Simulation summary

bare Mo(110), reaction MoOCl4 → MoOCl4* (between the inhibitors) at a full inhibitor layer of butanal (bound by butanal → C4H7O* + ½ H2; 5.9 per nm²), less one molecule per cell,, 1.54 nm² cell by rev-vdW-DF2//r2SCAN+rVV10 (remark: not checked against measurements; other bonds change too) => reaction energy (from the separated reactants to the adsorbed products) -1.61 eV
Langmuir–Hinshelwood step cyclo[CCHCHCHCHCH](a) + O(a) → cyclo[CCCHCHCHCH](a) + OH(a) over Ru(10-15) by r2SCAN+rVV10//rev-vdW-DF2 (remark: not checked against measurements) => reaction energy (each species adsorbed separately) 0.55 eV